DFT results

DFT (PBEsol) run on bixbyite In2O3 [Ia-3], C_O center, charge -1, 1 unpaired electron finished: C–In distance (4th nearest In atom) = 2.33 Å, spring constant along the line from carbon to the 4th closest indium atom = 2.6 eV/Å²
DFT (PBEsol) run on ZnO, Li_i center, charge +1 finished: on-site force constant of Li along the softest direction = 4.1 eV/Å², on-site force constant of Li along the intermediate principal axis = 6.3 eV/Å², on-site force constant of Li along the stiffest direction = 6.4 eV/Å²
r2SCAN+rVV10 run on adsorbate-free Ru(0001), Zn atom (bonded to 3 Ru of the surface) of the adsorbed product of the step ZnEt* → Zn* + Et* (earlier: ZnEt2 dissociates at its bond to Et), coverage 0.99 per nm² (remark: the product may have lower forms) finished: d_min(Zn_ads–Ru_surf) = 2.52 Å, d_max(Zn–Ru) to the surface = 2.56 Å, height z (z = 0 at the top heavy atom of the adsorbate-free surface) = 2.0 Å
ωB97M-V//ωB97X-D3(BJ) run on gaseous InBr3(CO), name: tribromo(carbonyl)indium finished: cation relaxation energy (E_relaxed − E_neutral geometry) = -0.83 eV, energy change of the anion on relaxation from the neutral geometry (anion consists of weakly bound fragments) = -1.45 eV
HISS run on self-trapped-hole peroxide center with net charge +2 in amorphous In-Ga mixed oxide ([In]:[Ga] = 1:5), on atoms within a few Å of an O site at the top of the valence band, originally bonded to Ga at 1.82 Å, Ga at 2.07 Å, In at 2.08 Å (remark: a learned potential made the glass; not checked against measurements, and a related check on crystals missed; one site in one model) finished: Ec − ε(2+/0) = 2.79 eV, ε(2+/0) − Ev = 1.39 eV
ωB97M-V//ωB97X-D3(BJ) run on the gas-phase dissociation TaF3Cl⁺ → TaF2Cl + F⁺ (remark: not checked against measurements) finished: ΔE_diss(0 K) = 15.60 eV
DD-RSH-CAM run on ordered Sc0.125Al0.875N [Cm], Na_Al center, an ordered alloy, on the 2a site with 4 N neighbours at a mean 1.91 Å (remark: a lower state may be missing; a charge may not be stable) finished: FWHM at room temperature of the luminescence from electron capture by a centre of charge -1 = 0.61 eV
ωB97M-V//ωB97X-D3(BJ) run on the gas-phase dissociative ionization e⁻ + pyrrolidine → C4H8N (SMILES [CH]1CCCN1) + H⁺ + 2 e⁻ finished: 0 K thermochemical limit for the reaction = 17.23 eV
harmonic transition-state theory on r2SCAN+rVV10//rev-vdW-DF2 run on the reaction MoHCp2* → MoCp2* + H* on Mo(110) (remark: the same calculation in rev-vdW-DF2 missed its lab check on barriers) finished: log10 of the forward rate coefficient in s⁻¹ at 200 °C = 12.1, log10 of the forward rate coefficient in s⁻¹ at 300 °C = 12.2, log10 of the forward rate coefficient in s⁻¹ at 400 °C = 12.3, log10 of the reverse rate constant in s⁻¹ at 300 °C, per site at unit coverages = 10.6
CCSD(T)//ωB97X-D3(BJ) run on vapor-phase elimination of atomic F from CHF2OCH3 to give CH3OCHF, parent molecule: difluoromethyl methyl ether (remark: not checked against measurements) finished: bond dissociation energy at 0 K = 5.32 eV
transition-state theory on r2SCAN+rVV10 run on TiN (100), bare, bis(ethylcyclopentadienyl)ruthenium adsorbed on a full inhibitor layer of trimethoxy(phenyl)silane (bound by SiPh(OMe)3 → SiC8H11O2* + CH3O*; 1.1 per nm²), 1.78 nm² cell (remark: not checked against measurements; with estimated vibrations) finished: Arrhenius parameter Ea of molecular desorption at 250 °C = 0.93 eV, lg(A/s⁻¹) for desorption of the undissociated molecule, T = 250 °C = 18.2, log10 of the rate coefficient for molecular desorption in s⁻¹ at 150 °C = 7.2, log10 of the rate coefficient for molecular desorption in s⁻¹ at 250 °C = 9.3, log10 of the rate coefficient for molecular desorption in s⁻¹ at 350 °C = 10.7
DFT (r2SCAN) run on AlAs [F-43m], (111) CTB, a rotation twin, repeated every 36 Å (remark: not checked against measurements; a shift away from the gap comes only from the repetition) finished: theoretical bandgap narrowing = -0.037 eV, valence band edge shift with respect to the perfect crystal = 0.011 eV, conduction band minimum relative to that of the pristine bulk = 0.048 eV
PBEsol on r2SCAN geometries run on SiC [F-43m], intrinsic stacking fault on (111), under 3% tensile strain along the plane's normal, counting the work against that constant stress (remark: not checked against measurements) finished: fault energy per unit area = -26.5 mJ/m²
r2SCAN+rVV10//rev-vdW-DF2 run on reaction CH3CHC(a) → CH2CHC(a) + H(a) on Al-terminated γ-TiAl(110) (remark: the same calculation in rev-vdW-DF2 missed its lab check; the slab's lower magnetic state isn't used) finished: barrier height from the adsorbed reactant to the transition state = 1.25 eV
DFT (r2SCAN) run on diffusion of a vacancy on the Ru sublattice along the Σ3 [1-10] symmetric tilt GB with a (111) boundary plane in CsCl-type RuAl (remark: not checked against measurements) finished: energy barrier to migration along [1-10] = 1.96 eV, energy barrier to migration along [11-2] = 1.96 eV, minimum migration barrier over directions, relative to the bulk value = -0.15 eV, migration barrier in the easiest direction minus the bulk's, plus the segregation energy = -0.81 eV
B2GP-PLYP-D3(BJ)//ωB97X-D3(BJ) run on gaseous AsHEt, name: ethylhydridoarsenic (remark: not checked against measurements) finished: vertical ionization energy = 8.44 eV, electron affinity (vertical) = 0.82 eV, adiabatic electron affinity = 0.93 eV, E(neutral) − E(anion) at the anion's equilibrium geometry = 0.93 eV
transition-state theory on rev-vdW-DF2//r2SCAN+rVV10 run on amorphous HfO2 with 6.7×10¹⁴ OH/cm², HfCl4 adsorbed on a full inhibitor layer of bis(dimethylamino)dimethylsilane (bound by SiMe2(NMe2)2 + H* → SiC4H12N* + C2H7N; 1.7 per nm²), 1.19 nm² cell (remark: not checked against measurements; one patch of a glass that a learned potential made; with estimated vibrations) finished: Arrhenius parameter Ea of molecular desorption at 250 °C = 1.80 eV, log10 of the rate coefficient for molecular desorption in s⁻¹ at 150 °C = -2.9, log10 of the rate coefficient for molecular desorption in s⁻¹ at 250 °C = 1.2, log10 of the rate coefficient for molecular desorption in s⁻¹ at 350 °C = 4.0
TASK on r2SCAN geometries run on SnO2 (P42/mnm) with W on 6.25% of the Sn sites (1.7×10²¹ cm⁻³), periodic array of neutral dopants, at the undoped r2SCAN lattice, no spin-orbit coupling (remark: not checked against measurements; dopant states pin the Fermi level, so the carrier count is an estimate) finished: percentage contribution of tungsten to the conduction band minimum (CBM) = 2.0 %, exchange splitting of the conduction band minimum (minority minus majority spin) = 0.039 eV
ωB97M-V/SMD//B3LYP-D4 run on the aqueous cleavage of the Si-O bond of SiF-O at a corner of the cage Si4O6, whose other corners bear H (a cluster model of SiO2) by HF2⁻, 3 further explicit waters, etchant at 1 mol/L, associative path (remark: this method missed its lab check) finished: contribution of the gas-phase electronic energy to Δ‡G at T = 25 °C = -57.8 kJ/mol, implicit-solvent correction to the activation free energy at 25 °C = 31.0 kJ/mol, zero-point energy contribution to the Gibbs free energy of activation at 25 °C = 5.9 kJ/mol, thermal enthalpy part of the Gibbs energy barrier at 25 °C = 1.4 kJ/mol, ΔG‡ − ΔH‡ at 25 °C (entropic term, −TΔS‡) = 52.6 kJ/mol
r2SCAN+rVV10 run on Cl substituting for Ni at the coincidence interface of NiAl(110) with two sheets of graphene, one solute atom per 1.04 nm², matched at 9:20 surface cells, rotated by 30°, graphene strained by 0.8% and -1.2% (remark: the same calculation in r2SCAN missed its lab check; an idealized interface, with no sites tried inside the graphene) finished: Δ(2γ_int) per solute atom in the Rice-Wang model, solute on the NiAl fracture surface (negative = embrittling) = -0.60 eV, ΔW_sep (solute on the NiAl fracture surface) = -0.09 J/m²
hybrid DFT (HSE06) run on O interstitial in amorphous In-Ga-O (In:Ga = 3:1), at a site where it rests at charge 0 as a peroxide ion, with O bonded to In at 2.12 Å, In at 2.13 Å, In at 2.63 Å, and O bonded to In at 2.16 Å, In at 2.41 Å, In at 2.54 Å, Fermi level at the conduction band minimum, against ½O2 (remark: a learned potential made the glass; not checked against measurements, and a related check on crystals missed; a single hole may be bound too weakly; one site in one model) finished: defect formation energy E^f[X^q] for q = -1 = 0.85 eV
optB88-vdW//rev-vdW-DF2 run on γ-Ni31Si12 finished: enthalpy of formation at 298 K (harmonic approximation) = -0.420 eV atom⁻¹
HISS run on O vacancy occupied by two H in amorphous In-Zn oxide with In:Zn = 5:1, Fermi level at the conduction band minimum, against ½O2 and ½H2 (remark: a learned potential made the glass; not checked against measurements) finished: site-to-site variation (standard deviation) of ΔHf for the defect with charge +2 = 0.38 eV, site-to-site variation (standard deviation) of ΔHf for the defect with charge 0 = 0.38 eV
RPBE//rev-vdW-DF2 run on SiF3CH3* → CH3* + SiF3* on Si-terminated CoSi2(111) (remark: not checked against measurements) finished: ΔrE for separately adsorbed species = -0.11 eV
DD-r2SCAN run on C [Fd-3m], Hg on C's site, net spin 3 μB at charge +1 and 2 μB at charge 0 (remark: the spin is unsure) finished: configuration-coordinate difference ΔQ between the q = +1 and q = 0 equilibrium geometries = 0.91 amu^½ Å, largest single-atom relaxation between charge states +1 and 0 = 0.05 Å
ωB97M-V//ωB97X-D3(BJ) run on gas-phase ion-pair formation e⁻ + SiMe3(OH) → SiMe2(OH)⁺ + CH3⁻ + e⁻ (remark: not checked against measurements) finished: 0 K thermochemical limit for the reaction = 10.01 eV
r2SCAN+rVV10 run on wurtzite Al0.67Sc0.33N with In on 16.7% of the cation sites, stress-free, one quasi-random Al24Sc16In8N48 cell, uniform polarization reversal through the layered hexagonal structure finished: anion switching displacement relative to the cations (mean) = 1.109 Å, effective charge of an anion over its travel = -3.02 e
r2SCAN-D4//ωB97X-D3(BJ) run on gas-phase dissociative electron attachment e⁻ + SnMe2(NH2) → SnMe2⁻ + NH2 (remark: not checked against measurements) finished: 0 K thermochemical limit for the reaction = 1.26 eV
RPBE + defect scattering theory run on Al2Ti [Cmmm], off-center substitutional Cl at the Al site, the 4j Al site, with the a axis shorter than b (remark: not checked against measurements) finished: Tr(Δρ0)/(3c) (c → 0) = 42.0 μΩ cm per at.%
HISS run on an O vacancy holding two H in amorphous Ga-Zn oxide (Ga:Zn = 5:1), Fermi level at the conduction band minimum, against ½O2 and ½H2 (remark: a learned potential made the glass; not checked against measurements) finished: site-to-site variation (standard deviation) of ΔHf for the defect with charge +2 = 0.68 eV, site-to-site variation (standard deviation) of ΔHf for the defect with charge 0 = 0.71 eV
DFT (r2SCAN) run on NiSi [Pnma], F_i center, another low site, F takes a site of Si and pushes that atom out, F next to 1 Si and 2 Ni, host Si displaced off the lattice sites, 0.64 Å from the nearest ideal Si site finished: smallest ħω of the three localized F modes in a rigid host lattice = 22 meV, intermediate ħω of the three localized F modes in a rigid host lattice = 35 meV, highest vibrational mode energy ħω of F (host atoms fixed) = 65 meV
ωB97M-V//ωB97X-D3(BJ) run on fragmentation of gaseous GeF2Cl2⁺ to GeFCl2⁺ and a neutral F atom (remark: not checked against measurements) finished: ΔE_diss(0 K) = 1.93 eV